Calculated properties

Q: What does vdW-DF-C09 give for La4Al3InO4 in I4mm (remark: doubtful: it includes the strain energy of another functional's geometry)?
A: The mixing energy relative to LaInO and LaAlO in the P4/nmm structure is 1.508 meV per atom.